Computed values

| Formula | Space group | Case | Method | Remark | Defect formation energy [eV] |
|---|---|---|---|---|---|
| Co1 Cu5 | R-3m, #166 | neutral copper-on-cobalt antisite defect, 24-atom cell, Cu-rich | WC | doubtful: it includes the strain energy of another functional's geometry | 3.26 |